DFT results

- lanthanum yttrium niobium oxide LaYNb₂O₈ [I4̄, tetragonal]: DFT-HSE06 computed band gap 5.69 eV
- Cd4SSe2Te [P-4m2]: DFT-HSE06 computed band gap 1.40 eV
- CS14 [R-3m]: SevenNet-0+D3(BJ) (machine-learned potential) (remark: without LO-TO splitting) top zone-centre optical mode 1402 1/cm
- NaZrO3 [C2/m]: r2SCAN+D3(BJ) electron effective mass 1.42 m₀
- lead cadmium sulfide PbCd₃S₄ [Cm, monoclinic], (100) biaxial strain, ε = +1%: DFT-r2SCAN frequency of the lowest Γ-point optical mode (negative values denote imaginary frequencies) 32.40 1/cm
- Ag₄TiGeS₆ [P1, triclinic]: DFT-r2SCAN frequency of the highest optical mode at Γ in the computed cell 452.4 1/cm, E_mix (ref. Ag₂GeS₃ and Ag₂TiS₃, both Cc) -3.964 meV per atom
- InAl₇As₅Bi₃ [R3m, rhombohedral], with the lattice vectors of InAl₇As₅Sb₃: PBE0+SOC computed direct gap E_g,dir 0.630 eV
- Zr₃AuZn₂ intermetallic [P4mm, tetragonal]: DFT-PBEsol (ρλ)_ab 18.08 10⁻¹⁶ Ω m², (ρλ)_c 63.16 10⁻¹⁶ Ω m², Poisson's ratio from the Hill-averaged bulk and shear moduli 0.352, speed of sound (longitudinal, polycrystalline) 4.418 km s⁻¹, transverse elastic wave velocity in the polycrystal 2.113 km s⁻¹, Debye characteristic temperature from elastic data 267.3 K